Computed values

Compound & Symmetry & Case & Functional & CBM depth below vacuum [eV] \\
\hline
ScSCl & Pmmn & sheet, 1 layer & TASK & 4.16 \\